* infinite-layer SrCuO2 (space group P4/mmm): N12 bulk modulus 119 GPa
* O₃SSn₂ (space group #166): MACE-MPA-0 (machine-learned potential) bulk modulus 64 GPa
* IrLaZn (space group #74): hybrid DFT (HSE06) bulk modulus 107 GPa
* HgSTeZn (space group #3): PET-MAD-S 1.6+D3(BJ) (machine-learned potential) bulk modulus 44 GPa
* InAl3P2Sb2 (space group C2): PET-OMAD-S (machine-learned potential) bulk modulus 62 GPa
* CoMnNi₈Pd₂ (space group #2): DFT (PBEsol) bulk modulus 211 GPa
* IrMnTiZn (space group #216): MACE-MPA-0 (machine-learned potential) bulk modulus 172 GPa
* Fe2Si8As3P5 (space group P1): SevenNet-l3i5 (machine-learned potential) bulk modulus 97 GPa
* B₈Ir₃Pt (space group #42): PET-OMAD-S (machine-learned potential) bulk modulus 276 GPa
* Mo₈Ta (space group #139): PET-MAD-S 1.6 (machine-learned potential) bulk modulus 179 GPa
* Pt₅W (space group #155): DFT (PBEsol) bulk modulus 308 GPa
* AlAs₂GaIn₂P₂ (space group #5): hybrid DFT (HSE06) bulk modulus 72 GPa